DFT results

Task: estimate the DFT (PBEsol) result for the (100) facet of Si₃Ge₂Sn [Imm2] (4.0-Å-thick slab passivated with hydrogen).
Answer: surface formation energy with respect to the bulk and H₂ molecules 0.243 J m-2

Q: What does MACE-MPA-0 (machine-learned potential) give for the (110) facet of zincblende Si₀.₅Ge₀.₅ [F4̄3m] (9.8-Å-thick slab passivated with hydrogen)?
A: The surface formation energy with respect to the bulk and H₂ molecules is 0.153 J m-2.

Task: estimate the DFT (PBE) result for the (10-11) surface of lonsdaleite (C) [P63/mmc] (4.8 Å film, hydrogen-capped).
Answer: surface formation energy with respect to the bulk and H₂ molecules -0.949 J m-2

Task: estimate the PET-OMAD-S (machine-learned potential) result for the (100) facet of Si₃GeSn₂ [Imm2] (8.2-Å-thick slab passivated with hydrogen).
Answer: surface formation energy with respect to the bulk and H₂ molecules 0.242 J m-2

Q: What does MACE-MPA-0 (machine-learned potential) give for the (0001) facet of Sn [P6₃/mmc] (3.8-Å-thick slab passivated with hydrogen)?
A: The surface formation energy with respect to the bulk and H₂ molecules is 0.333 J m-2.

Task: estimate the PET-OMat-S (machine-learned potential) result for the (001) facet of c-Si (12.2-Å-thick slab passivated with hydrogen).
Answer: surface formation energy with respect to the bulk and H₂ molecules 0.384 J m-2

Task: estimate the optB88-vdW result for the (101̄0) facet of 2H-SiC (8.0-Å-thick slab passivated with hydrogen) (remark: doubtful: it includes the strain energy of another functional's geometry).
Answer: surface formation energy with respect to the bulk and H₂ molecules 0.087 J m-2

Task: estimate the DFT (PBE) result for the (112̄0) facet of hexagonal-diamond Ge [P6₃/mmc] (4.1-Å-thick slab passivated with hydrogen).
Answer: surface formation energy with respect to the bulk and H₂ molecules 0.280 J m-2

Task: estimate the DFT (PBEsol) result for the (110) facet of zincblende Si₀.₅Sn₀.₅ (10.7-Å-thick slab passivated with hydrogen) (remark: doubtful: it includes the strain energy of another functional's geometry).
Answer: surface formation energy with respect to the bulk and H₂ molecules 0.301 J m-2

Q: What does DFT-LDA give for the (112̄0) facet of SnGeSi₄ [P3m1] (4.0-Å-thick slab passivated with hydrogen) (remark: doubtful: it includes the strain energy of another functional's geometry)?
A: The surface formation energy with respect to the bulk and H₂ molecules is 0.125 J m-2.

Q: What does SevenNet-l3i5 (machine-learned potential) give for the (112̄0) facet of ordered Ge₀.₂₅Si₀.₇₅ [R3m] (9.7-Å-thick slab passivated with hydrogen)?
A: The surface formation energy with respect to the bulk and H₂ molecules is 0.217 J m-2.

Q: What does r2SCAN meta-GGA give for the (112̄0) facet of ordered Ge₀.₇₅Si₀.₂₅ [P3m1] (12.0-Å-thick slab passivated with hydrogen) (remark: doubtful: it includes the strain energy of another functional's geometry)?
A: The surface formation energy with respect to the bulk and H₂ molecules is 0.305 J m-2.

Task: estimate the DFT (PBEsol) result for the (100) facet of GeSi₅ [I4̄m2] (5.8-Å-thick slab passivated with hydrogen).
Answer: surface formation energy with respect to the bulk and H₂ molecules 0.202 J m-2

Task: estimate the DFT-LDA result for the (001) surface of Ge2Si3 [C2/m] (16.0 Å film, hydrogen-capped) (remark: doubtful: it includes the strain energy of another functional's geometry).
Answer: surface formation energy with respect to the bulk and H₂ molecules 0.261 J m-2

Task: estimate the DFT (PBEsol) result for the (112̄0) facet of ordered Sn₀.₇₅Si₀.₂₅ [P3m1] (4.4-Å-thick slab passivated with hydrogen).
Answer: surface formation energy with respect to the bulk and H₂ molecules 0.322 J m-2

Q: What does PET-OMAD-S (machine-learned potential) give for the (110) surface of Sn2GeSi [C2/m] (12.2 Å film, hydrogen-capped)?
A: The surface formation energy with respect to the bulk and H₂ molecules is 0.452 J m-2.